| Compound | Symmetry | Theory | Largest local spin magnetic moment μ_spin [μ_B] |
|---|---|---|---|
| orthorhombic Ba2InNiO5 | No. 69 | DFT (r2SCAN) | 1.520 |